1. SnLaMg2Ge, thin film exposing the (100) face, t ≈ 9 Å, outermost Mg atoms replaced with Cd: HSE (remark: doubtful) D(E) averaged from about 0.2 eV below to about 0.2 eV above E_F 0.330 states/eV per atom
2. Ba3Sr (space group C2/m), (100) surface, 15.3 Å film: r²SCAN D(E) averaged from about 0.2 eV below to about 0.2 eV above E_F 1.532 states/eV per atom
3. Ni3Nb(0001) surface (space group P63/mmc), 8.5 Å thick layer: MS-PBEl D(E) averaged from about 0.2 eV below to about 0.2 eV above E_F 0.683 states/eV per atom
4. WSnS4 (space group Cm), sheet, 1 layer: r2SCAN+rVV10 D(E) averaged from about 0.2 eV below to about 0.2 eV above E_F 0.273 states/eV per atom
5. Zn2CuRu, thin film exposing the (110) face, t ≈ 8 Å, outermost Cu atoms replaced with Ag: GGA-PBEsol D(E) averaged from about 0.2 eV below to about 0.2 eV above E_F 0.522 states/eV per atom
6. Mo3Ti(010) surface (space group Immm), 8.8 Å thick layer: BEEF-vdW D(E) averaged from about 0.2 eV below to about 0.2 eV above E_F 1.041 states/eV per atom
7. PtRuP (space group F-43m): r²SCAN D(E) averaged from about 0.2 eV below to about 0.2 eV above E_F 0.324 states/eV per atom, average v_F 8.958 10⁵ m/s
8. Mo2Ru3Ni (space group P-6m2), (11-20) surface, 6.8 Å film: GGA-PBEsol D(E) averaged from about 0.2 eV below to about 0.2 eV above E_F 1.107 states/eV per atom, spin polarisation of the electronic states near the Fermi level -5.72 %, max. atomic spin moment m_s 0.315 μ_B
9. InCu3Au2(10-10) surface (space group P-62m), 8.5 Å thick layer: GGA-PBEsol D(E) averaged from about 0.2 eV below to about 0.2 eV above E_F 0.345 states/eV per atom
10. Sn2ZnSr(010) surface (space group P21/m), 6.8 Å thick layer: GGA-PBEsol D(E) averaged from about 0.2 eV below to about 0.2 eV above E_F 0.580 states/eV per atom
11. Pt2TaMg, thin film exposing the (110) face, t ≈ 12 Å, outermost Mg atoms replaced with Cd: HISS D(E) averaged from about 0.2 eV below to about 0.2 eV above E_F 0.447 states/eV per atom
12. Mg4La2PtCu (space group Amm2), (010) surface, 4.3 Å film: mBEEF D(E) averaged from about 0.2 eV below to about 0.2 eV above E_F 0.619 states/eV per atom
13. Al3InN2P2 (space group P3m1): HSE D(E) averaged from about 0.2 eV below to about 0.2 eV above E_F 0.069 states/eV per atom
14. Mo3N2(10-11) surface (space group R-3m), 7.3 Å thick layer: HSE D(E) averaged from about 0.2 eV below to about 0.2 eV above E_F 0.370 states/eV per atom
15. Pt2YbB(11-20) surface (space group P6222), 3.6 Å thick layer: r2SCAN+SOC (remark: doubtful) D(E) averaged from about 0.2 eV below to about 0.2 eV above E_F 3.349 states/eV per atom
16. ZnMg5(10-10) surface (space group R32), 7.7 Å thick layer: GGA-PBEsol D(E) averaged from about 0.2 eV below to about 0.2 eV above E_F 0.440 states/eV per atom